First-principles data

Interstitial O in clinopyroxene MgGeO3 in C2/c was studied in r2SCAN with HSE06 band edges (remark: further charges may be stable), where its emission width at 300 K (hole capture at charge -2) equals 0.64 eV.
Interstitial Li in PoO2 in Fm-3m (in the growth that favours it most) was studied in r2SCAN with HSE06 band edges, where its formation energy with Fermi level at valence band top (charge +1) equals -0.43 eV and its formation energy with Fermi level at valence band top (charge 0) equals 2.15 eV.
A Se self-interstitial (Seᵢ) in alpha-arsenic triselenide was studied in r2SCAN+rVV10 with HSE06 band edges, where its zero phonon line (electron capture at charge +2) equals 1.15 eV, its relaxation energy (electron capture at charge +2) equals 0.34 eV, its emission peak if radiative (electron capture at charge +2) equals 0.81 eV and its emission width at 300 K (electron capture at charge +2) equals 0.31 eV.
The (101̄0) surface plane of NiAs-type barium oxide (terminated by Ba over 2 O, from the bulk band edges) was studied in HSE06, where its ionization energy equals 2.4 eV. As measured, BaO (Fm-3m) has an ionisation energy of 5 eV (photoemission threshold).
Within r²SCAN, the (1 0 1) surface plane of D022 VPt₃ (terminated by half a plane of Pt over Pt and Pt) is found to have a work function of 5.2 eV.
Within HSE06, the (001) surface of BeAlSiO4(OH) in P21/c (ending in H over half a plane of O, BeO (out of BeSiO2), half a plane of Al, SiO (out of BeSiO2), half a plane of O, O and H, from the bulk band edges) is found to have an electron affinity of 0.3 eV.
Within r2SCAN+U+rVV10, CoBrF in C2/m is found to have a computed layer band gap of 2.75 eV.
A randomly mixed alloy of Mo(Te₀.₉₆₆₅O₀.₀₃₃₅)₂ in P6₃/mmc was studied in r2SCAN+rVV10, where its mixing energy equals 21.6 meV/atom, its interaction parameter equals 1.006 eV per shared site, its density equals 7.49 g/cm³ and its volume above Vegard's law equals 1.3 %.
The (001) surface of Pt2AuZn4 in Cmmm (ending in Pt2Zn2 over AuZn2) was studied in r²SCAN, where its work function equals 4.7 eV.
Within r2SCAN+rVV10, the (1 1 0) surface plane of tetragonal Al₂SiTe in I4̄2d (terminated by Al over SiTe) is found to have a surface energy of 0.8 J/m².
The (1 0 0) surface plane of monoclinic CsLa(SO₄)₂ (cesium lanthanum sulfate) in P2₁/c (terminated by Cs over 2 O) was studied in r²SCAN, where its surface energy equals 0.2 J/m².
Within r2SCAN with HSE06 band edges, a Cd-on-S antisite defect (Cd_S) in orthorhombic MgCd₂S₃ in Imm2 (at (0, 0.5, 0.27) on the 2b Wyckoff position) is found to have a unpaired electrons (charge +4) of 0.00, a unpaired electrons (charge +3) of 1 and a unpaired electrons (charge +2) of 0.00.
Within r2SCAN+rVV10 with HSE06 band edges, N at the Se position (N_Se) in monoclinic LaBi₃Se₆ in P2₁/m (at (0.97, 0.25, 0.11), Wyckoff 2e, for the growth condition that minimizes the defect's E_f) (remark: further charges may be stable) is found to have a formation energy with Fermi level in mid gap of 2.95 eV.
The (010) surface of Ca3InN3 in Cmcm (ending in In over Ca2N3) was studied in r²SCAN, where its surface energy equals 0.7 J/m².
The (1 1 0) surface plane of orthorhombic NaIO₂F₂ in Cmcm (terminated by half a plane of Na over F, from the bulk band edges) was studied in HSE06, where its ionization energy equals 8.0 eV.
Within HSE06, interstitial H in Cd3BeTe4 in I-42m is found to have a transition level above valence band (+1/-1) of 0.96 eV and a transition level below conduction band (+1/-1) of 1.10 eV.